Within rev-vdW-DF2, the transition state for diffusion of S into the Al/Co-terminated CoAl(110) surface (1.5 S atoms/nm², between its most stable site on the surface and that 2.15 to 4.3 Å deep) (remark: the saddle leads to a state with a displaced host atom) is found to have a wavenumber ν̃ of the lower of two localised S modes across the path in a static lattice of 465 cm-1 and a larger of the two sulfur normal-mode frequencies transverse to the reaction path with the host immobilized of 552 cm-1.